Computed values

tetragonal MgSnBi₂(110) surface in I-42d (thickness t = 7.1 Å) was studied in HSE06 hybrid DFT, where its electron affinity equals 4.24 eV.
Within HSE06 hybrid DFT, the (110) surface of BaPo in Fm-3m (5.0 Å film) is found to have an electron affinity of 2.07 eV.
orthorhombic barium cobaltite(100) surface in Cmcm (thickness t = 8.5 Å) was studied in HSE06 hybrid DFT (remark: doubtful), where its electron affinity equals 4.62 eV.
Within HSE06 hybrid DFT, monoclinic ordered Mg₀.₇₅Zn₀.₂₅O(010) surface in Cm (thickness t = 6.6 Å) is found to have an electron affinity of 2.45 eV.
rhombohedral ordered InP₀.₇₅As₀.₂₅(11-20) surface in R3m (thickness t = 10.5 Å) was studied in HSE12, where its electron affinity equals 3.79 eV.
Within HSE06 hybrid DFT, trigonal ordered Sc₀.₅Al₀.₅N(11-20) surface in P3m1 (thickness t = 6.6 Å) is found to have an electron affinity of 1.82 eV.
Within vdW-DF3-opt1, the (001) surface of Ca3Ag2F8 in P2/m (9.6 Å film) is found to have an electron affinity of 3.90 eV.
The (010) surface of Ag2CdGeSe3Te in Cm (12.6 Å film) was studied in HSE06 hybrid DFT, where its electron affinity equals 4.49 eV.
Within HSE06 hybrid DFT, orthorhombic silver selenate(001) surface in Fddd (thickness t = 6.3 Å) is found to have an electron affinity of 4.81 eV.
Within PBEsol+D3(BJ), monoclinic CuBSSe(010) surface in Cc (thickness t = 3.6 Å) is found to have an electron affinity of 3.92 eV.
Within DFT (PBEsol), tetragonal SnGe₂(100) surface in I-4m2 (6.3 Å thick hydrogen-passivated film) is found to have an electron affinity of 3.78 eV.
Within r2SCAN+D3(BJ), a 2D sheet of monoclinic HfSn₄SSe₉ in Cm (1-layer-thick film) (remark: doubtful) is found to have an electron affinity of 5.53 eV.
Within r2SCAN meta-GGA, monoclinic CaInO₂Cl(100) surface in C2/m (thickness t = 5.4 Å) is found to have an electron affinity of 4.76 eV.
Within r2SCAN meta-GGA, monoclinic AgHg₂InS₄(010) surface in Cm (thickness t = 8.2 Å) is found to have an electron affinity of 4.28 eV.
The (110) surface of BaSr2CrF8 in P-1 (3.5 Å film) was studied in PBEsol+SOC, where its electron affinity equals 2.75 eV.
monoclinic ordered Ga₀.₈Al₀.₂P₀.₆Sb₀.₄(010) surface in Cm (thickness t = 8.1 Å) was studied in HSE06 hybrid DFT, where its electron affinity equals 3.86 eV.
Within HISS, a sheet of Mo5S7SeTe2 in Cm (1 layer) (remark: doubtful) is found to have an electron affinity of 4.13 eV.
A 2D sheet of AlAsSiS was studied in GAM (remark: doubtful), where its electron affinity equals 3.47 eV.
monoclinic ordered In₀.₅Al₀.₅S(110) surface in C2/m (thickness t = 10.1 Å) was studied in DFT-LDA, where its electron affinity equals 4.47 eV.
monoclinic ordered YSc₀.₅Al₀.₅N₂(010) surface in C2/m (thickness t = 4.9 Å) was studied in DFT (PBEsol), where its electron affinity equals 2.74 eV.
hexagonal Fr₃OI(10-10) surface in P6₃/mmc (thickness t = 7.0 Å) was studied in DFT (PBEsol), where its electron affinity equals 1.79 eV.
A 2D sheet of Hf₂TiSe₆ was studied in DFT-LDA, where its electron affinity equals 5.49 eV.
orthorhombic Mg₂ZnO₃(100) surface in Cmc2₁ (thickness t = 14.7 Å) was studied in DFT (PBEsol), where its electron affinity equals 3.00 eV.
Within HSE06 hybrid DFT, the (100) surface of CsAuTe2Se in C2/c (9.7 Å film) is found to have an electron affinity of 3.83 eV.
Within BEEF-vdW, wolframite-type nickel molybdate(001) surface (thickness t = 9.7 Å) (remark: not the ground state) is found to have an electron affinity of 6.32 eV.
The (100) surface of CsTaSBr4 in C2 (11.3 Å film) was studied in HSE06 hybrid DFT, where its electron affinity equals 4.25 eV.
tetragonal SrGaAlSe₄(100) surface in P4/nbm (thickness t = 15.3 Å) was studied in HISS, where its electron affinity equals 3.65 eV.
A sheet of YAsS4 in P-1 (1 layer) was studied in HLE17, where its electron affinity equals 6.19 eV.
orthorhombic BiAsSe(110) surface in Pnma (thickness t = 7.0 Å) was studied in HSE06 hybrid DFT, where its electron affinity equals 4.22 eV.
Within HSE06+D3, a 2D sheet of trigonal Ag₂TeI₆ in P-31m (4 monolayers) is found to have an electron affinity of 4.27 eV.
Within DFT-LDA, B4 magnesium sulfide(11-20) surface (thickness t = 6.0 Å) is found to have an electron affinity of 3.39 eV.
A 2D sheet of trigonal AlGeTe₃ in P-31m (2 monolayers) was studied in r2SCAN meta-GGA, where its electron affinity equals 4.00 eV.